PBE0-D3(BJ)//ωB97X-D3(BJ) gives Sn(NH$_{2}$)$_{3}$Cl + NH$_{3}$ → Sn(NH$_{2}$)$_{4}$ + HCl (gas-phase protonolysis) a reaction enthalpy at 298 K of 97.4 kJ/mol.
G0W0@ωB97X-D3(BJ)//ωB97X-D3(BJ) predicts that gaseous BF3(NHMe2) (name: (dimethylamine)trifluoroboron) has a binding energy of occupied level 13 (counted from the highest, with levels of like energy grouped) of 18.6 eV and a binding energy of occupied level 14 (counted from the highest, with levels of like energy grouped) of 19.5 eV.
LAK on r2SCAN geometries gives an O atom (bonded to 4 Zn; 3.24 Å from the defect) (the higher in coupling of 2 such) at an O vacancy (charge 0; the missing O was bonded to 4 Zn; nearest metals Zn at 1.5 Å, Zn at 1.5 Å, Zn at 1.9 Å, Zn at 2.4 Å and Zn at 3.4 Å) in amorphous Ga-Zn oxide (Ga:Zn = 1:5) (remark: such values missed their lab check; a learned potential made the glass) a quadrupole coupling C_Q of ¹⁷O of 1.75 MHz.
ωB97M-V/SMD//B3LYP-D4 predicts that the aqueous cleavage of the Si-O bond of SiH(CH3)2-OSiH3 (a cluster model of a silylated oxide or low-k film) by water (helped by H3PO4) (3 further explicit waters, etchant at 1 mol/L, associative path) (remark: this method missed its lab check; in ωB97M-V/SMD it lies below a neighboring minimum, so is no barrier from that side) has a Gibbs energy of the second transition state relative to the separated reactants (Si-O breaks and H transfer, 25 °C) of 91.3 kJ/mol.
r2SCAN + T-matrix and Boltzmann transport gives Pb substituting for C (Pb$_\text{C}$) in 3C-silicon carbide (defect conc. 1E20/cm3, q = +3, 3 unpaired e⁻, excl. free-carrier scattering) (remark: this method missed its lab check on dopants that give free carriers; leaves out scattering by the defect's spin or reorientation) a lattice thermal conductivity at 300 K (with only the defect's mass change) of 162 W/(m K).
rev-vdW-DF2 gives an ordered monolayer of the carboxylic acid C12H24O3 (R-COOH → RCOO* + H*, R = 11-hydroxyundecyl, H* on a surface anion) on adsorbate-free monoclinic ZrO$_{2}$($\bar{1}$11) surface (2.25 molecules per square nanometre, with 1 in the computational cell) a number of gauche bonds in the tails of 1 per cell, a mean number of bonds to the surface of 2 per molecule and a mean bond length from the molecule's O to the surface's Zr of 2.22 Å.
r2SCAN+rVV10 gives the band of the N-H stretch of weakly hydrogen-bonded NH2 bonded to Hf and Si (the lower in wavenumber of 2 such; one mode per cell) at the reacting site after the step N-H* + Hf(NEtMe)4 → N-Hf(NEtMe)3* + HNEtMe on NH$_{2}$-terminated α-cristobalite SiO$_{2}$(101) (4.9 NH$_{2}$/nm²) (simulation cell of 1.6 nm²) (remark: such values missed their lab check in r2SCAN+rVV10; one of several forms of this termination; the product may have lower forms) a harmonic wavenumber of 3314 cm-1 and a harmonic wavenumber with D in place of H of 2407 cm-1.
r2SCAN ΔSCF on r2SCAN+rVV10 geometries gives a C atom (in C3H9Si; bonded to 3 H and Si; one of 3 alike) of reacted SiMe3Cl (split into C3H9Si (on F) and Cl (on Zn)) on fluorinated ZnO(10$\bar{1}$0) (wurtzite) with F at 11.9 per nm² (θ = 0.75 nm⁻²) (remark: not checked against measurements; the surface is metastable, as it has a lower form; other products may be lower) a core-level C 1s binding-energy shift (relative to C bonded to 3 H and Si in gaseous SiMe3Cl) of -0.17 eV, an initial-state part of the C 1s shift (relative to C bonded to 3 H and Si in gaseous SiMe3Cl) of 0.63 eV and a final-state (screening) part of the C 1s shift (relative to C bonded to 3 H and Si in gaseous SiMe3Cl) of -0.80 eV.
r2SCAN+rVV10 gives a free-standing (100) film of 6 cation layers cut from polar orthorhombic (Pca21) HfO2 (polar axis c, 1×2 cell, bare, doped with 1 Ba for Hf and 1 O vacancy per 51 Å² cell, dopants in the second cation layer) (remark: not checked against measurements; includes a lasting rearrangement of the host) a solution energy (taking up rock-salt BaO and giving off monoclinic HfO2) of 1.037 eV per Ba and a change on doping in the vacuum-level step (face near the dopants minus far face) of -0.10 eV.
DD-r2SCAN + one-dimensional multiphonon theory with HSE06 coupling predicts that a substitutional Cd dopant (Cd$_\text{Si}$) in silicon-I (net spin moment: 1 μB for charge -1, 0 μB for charge -2) (remark: the carrier changes its orbital on the way; such values missed their lab check badly, and real capture can be far faster) has a direct multiphonon capture cross-section at 300 K (electron capture at charge -1) of 1.8e-18 cm².
r2SCAN molecular dynamics gives the recoil ejection of F from the surface of initially bare cubic TaN(100), then modified (N replaced by 3 F: 5.2 per nm²) (topmost F, bonded to 2 Ta atoms of the slab, initial velocity along the outward normal, 0.77 nm² supercell, T = 0 K) (remark: not checked against measurements; the fragment may still share charge with the slab where its flight was stopped; from the kinematics of one elastic head-on hit from behind, so not a sputtering threshold) a minimum He ion energy to give the threshold recoil of 10.7 eV, a minimum Ne ion energy to give the threshold recoil of 6.15 eV, a minimum Ar ion energy to give the threshold recoil of 7.03 eV, a minimum Kr ion energy to give the threshold recoil of 10.2 eV, a minimum Xe ion energy to give the threshold recoil of 13.9 eV and a minimum electron energy to give the threshold recoil of 50.7 keV.
PBEsol ΔSCF on r2SCAN+rVV10 geometries gives a C atom (bonded to 2 H, C and Zn; C-C 1.53 Å, C-Zn 1.96 Å) of intact adsorbed ZnEt2 on fluorinated ($\bar{1}$11) surface of monoclinic HfO$_{2}$ with 18.3 F atoms per nm² (θ = 0.76 nm⁻²) (remark: its lab check passed, but had no case like this; the surface is metastable, as it has a lower form; a bond of the surface opens) a core-level C 1s binding energy (from the vacuum level of the adsorbate-free surface, calibrated to one measured line) of 289.72 eV.
HSE06 ΔSCF on r2SCAN+rVV10 geometries predicts that a surface Si atom (bonded to Si and 2 Ge, and to F of the adsorbate; 0.5 Å below the adsorbate-free surface's top heavy atom; one of 2 alike) beside reacted ClF3 (split into Cl (on Ge) and 3 × F (on Si)) on Si$_{0.5}$Ge$_{0.5}$(100)-p(2×2) (clean, asymmetric-dimer model) (θ = 0.82 nm⁻²) (remark: one random arrangement of the alloy; other products may be lower) has a core-level Si 2p3/2 binding energy (from the vacuum level of the adsorbate-free surface, calibrated to one measured line) of 105.31 eV and a core-level Si 2p3/2 binding-energy shift (relative to the substrate's own line) of 1.09 eV.
DD-PBE0 on HSE06 geometries gives Os substituting for Al (Os$_\text{Al}$) in corundum (alumina) (charge 0, spin 1/2, about C3 symmetry, nucleus: Al with 6 O at 1.85 to 1.99 Å, 3.55 Å from the atom with the most spin, mean of 3 alike) (remark: the isotropic part lacks core polarization) an isotropic ²⁷Al hyperfine coupling a of 3.05 MHz and an axial ²⁷Al hyperfine coupling b (A∥ = a + 2b) of 0.68 MHz.
r2SCAN+rVV10 predicts that the reaction Sn(tfac)4* → Sn vacancy + Sn(tfac)4(g) (tfac = trifluoroacetylacetonate) at a top Sn atom (originally bonded to 6 F) on SnF$_{4}$(001) (cell area 1.65 nm²) (remark: not checked against measurements; a state is an ion pair, not a neutral adsorbed molecule; a state may be metastable) has a desorption energy of the etch product of 3.79 eV.
DD-r2SCAN + one-dimensional multiphonon theory with HSE06 coupling gives a defect pair of C substituting for Si and Ti substituting for Si (C$_\text{Si}$–Ti$_\text{Si}$) in β-silicon nitride (#176) (M$_{tot}$ = 0 μ_B at q = 0, M$_{tot}$ = 1 μ_B at q = -1, metastable state at q = -1) (remark: such values missed their lab check badly, and real capture can be far faster) a direct multiphonon capture cross-section at 300 K (electron capture at charge 0) of 4.8e-23 cm².